Q: What does MACE-MPA-0 (machine-learned potential) give for Hf2LuKO6 (Pmm2)?
A: The E_form is -3.36 eV/atom.

Q: What does PBE give for FeMn3P4 (Pm)?
A: The E_form is -0.64 eV/atom.